First-principles data

Calculations on GaAlN2 in R3m with DFT (PBEsol) (remark: without LO-TO splitting) yield a highest Γ-point phonon frequency of 707 cm⁻¹.
With RPBE, we obtain for BaO6SnSrZr in F-43m (+2.4% biaxial strain in the (001) plane) a calculated minimum direct band gap of 3.935 eV.
With r2SCAN meta-GGA, we obtain for Hg4Se3Te in P3m1 (on the lattice of Cd4Se3Te) a mean NN distance of 2.680 Å and an average nearest-neighbor distance at the 4-coordinate Hg site of 2.704 Å.
Calculations on ordered Zr0.5Ti0.5N in P-6m2 with DFT (PBE) yield an average volume per atom of 10.8 A^3/atom.